Compound; Symmetry; Theory; D_calc [g/cc]; Formation energy with respect to competing phases [meV per atom]
Ce2O(PO4)2; Cmce; r²SCAN+U; 3.98; -14